{"compound": "rhombohedral Ca3Cd2As2S2", "space_group": "R-3m, No. 166", "method": "DD-RSH-CAM with spin-orbit coupling", "theoretical bandgap [eV]": 1.98}
{"compound": "Ru4Rh5", "space_group": "I4/mmm", "method": "r²SCAN", "theoretical bandgap [eV]": 0.00}
{"compound": "HfGe2O6", "space_group": "C2/c", "method": "r²SCAN", "atomic volume [Å³ per atom]": 14.0}
{"compound": "LiAg3Mg4Zn4Al4O16", "space_group": "P1", "method": "r²SCAN", "crystallographic density Dx [g cm⁻³]": 4.57, "E_compound − E_competing phases [meV atom⁻¹]": 81, "E_coh per atom [eV per atom]": 4.84}
{"compound": "triclinic Y4Al4O11 (yttrium aluminum oxide)", "space_group": "P1, No. 1", "system": "(010) surface", "method": "r²SCAN", "surface energy per unit area [J m-2]": 1.59}
{"compound": "monoclinic In3AsSe3", "space_group": "Cm, No. 8", "method": "r2SCAN+rVV10", "atomic volume [Å³ per atom]": 29.2}
{"compound": "tetragonal LiCaZnAlO4", "space_group": "I-4, No. 82", "method": "r²SCAN", "incompressibility [GPa]": 93}
{"compound": "cubic PdAg3 intermetallic", "space_group": "Pm-3m, No. 221", "method": "r²SCAN", "incompressibility [GPa]": 121}
{"compound": "Mg3ZnO4", "space_group": "I4/mmm", "system": "(001) surface", "method": "r²SCAN", "surface energy per unit area [J m-2]": 1.02}
{"compound": "rhombohedral Sr2Ac4O5S3", "space_group": "R-3m, No. 166", "method": "r²SCAN", "net magnetization [μ_B/atom]": 0.00}
{"compound": "LT-TiPtGe", "system": "H at an interstitial site (H_i)", "method": "r²SCAN", "remark": "in a cell of 12 atoms, may include the filling of a band", "binding energy of an extra hydrogen atom to the host lattice [eV]": -1.72}
{"compound": "FeIrP6", "space_group": "C2/m", "method": "r²SCAN", "remark": "the magnetic order is undecided", "maximum local moment m_max [μ_B]": 0.87, "spontaneous magnetization [T]": 0.08, "modulus of the electron spin polarization P(EF) [%]": 66, "E(lowest non-FM order) − E(FM) [meV per magnetic atom]": -3}
{"compound": "AgCuHgSiSe4", "space_group": "I-4", "method": "HSE06", "theoretical bandgap [eV]": 0.86}
{"compound": "Ca3LaAsTe2Se", "space_group": "R3m", "system": "neutral Se vacancy, Se-rich", "method": "r2SCAN+rVV10", "defect formation energy [eV]": 5.20}
{"compound": "monoclinic CaHf2SnS6 (calcium hafnium tin sulfide)", "space_group": "P21/m, No. 11", "method": "HSE06", "theoretical bandgap [eV]": 1.63}
{"compound": "orthorhombic Hf2AuC (hafnium gold carbide)", "space_group": "Cmcm, No. 63", "method": "r²SCAN", "net magnetization [μ_B/atom]": 0.00}
{"compound": "CoNiBeSi", "space_group": "F-43m", "method": "BEEF-vdW", "crystallographic density Dx [g cm⁻³]": 6.44, "E_compound − E_competing phases [meV atom⁻¹]": 34, "Fermi-level density of states [per eV per atom]": 0.53}
{"compound": "monoclinic Mn2Sc3AlO8 (manganese scandium aluminum oxide)", "space_group": "P21/m, No. 11", "method": "r2SCAN+U", "modulus of rigidity (G) [GPa]": 61, "E [GPa]": 158}
{"compound": "orthorhombic WNiB (tungsten nickel boride)", "space_group": "Pnma, No. 62", "method": "PBEsol", "crystallographic density Dx [g cm⁻³]": 13.82, "Fermi-level density of states [per eV per atom]": 0.57}
{"compound": "Na3CuTa3NbO12", "space_group": "R3", "method": "r²SCAN", "net magnetization [μ_B/atom]": 0.00}
{"compound": "LaDyO3", "space_group": "Pnma", "method": "r2SCAN+rVV10", "formation energy per atom [eV per atom]": -3.84}
{"compound": "monoclinic CeN2 (cerium nitride)", "space_group": "C2/c, No. 15", "method": "r²SCAN", "modulus of rigidity (G) [GPa]": 56, "E [GPa]": 145}
{"compound": "triclinic TaTe4S2", "space_group": "P1, No. 1", "method": "r2SCAN+rVV10", "net magnetization [μ_B/atom]": 0.00}
{"compound": "VNi4Pt6Au3", "space_group": "P4/mmm", "method": "r²SCAN", "incompressibility [GPa]": 212}